Calculated properties

With DLPNO-CCSD(T)/CBS//B3LYP-D4 plus ωB97M-V/SMD solvation, we obtain for the transformation of HOCl plus SiH₂(OH)(PH₂) into HCl plus SiH₂(OH)(OPH₂) under aqueous conditions (1 M in pure H2O, no dissociation, no explicit solvent waters) (remark: checked against only a few measurements) a Gibbs energy of reaction at 25 °C of -313.9 kJ/mol.

Calculations on cleavage of chlorine from surface-bound SiClI, with SiI and Cl both staying adsorbed, on Mo₅Si₃(110) terminated by silicon with rev-vdW-DF2 (remark: not checked against measurements) yield a reaction energy (each species adsorbed separately) of -0.37 eV.

With ωB97M-V/SMD//B3LYP-D4, we obtain for TS4 of Si-N bond breaking in SiF₃-NHSi(NH₂)₃ (SiN_x cluster model) by H2O with H₃PO₄ assistance in water (3 further explicit waters, etchant at 1 mol/L, associative path; at this point: Si-N breaks) a Si-N Wiberg bond order (bond to the leaving group) of 0.25, an intrinsic atomic orbital charge on the central Si of 2.04 e and an intrinsic atomic orbital charge on the leaving N of -0.99 e.

Calculations on Ir interstitial migration in zirconium mononitride (ZrN) in #225 with DFT-r2SCAN yield a Bader charge of Ir (in the lowest state) of -1.52 e, a magnetic moment of Ir (in the lowest state) of 0 μB, a relaxation volume (in the lowest state) of 27.3 Å³, a shortest Ir-N distance (in the lowest state) of 1.98 Å and a shortest Ir-Zr distance (in the lowest state) of 2.42 Å.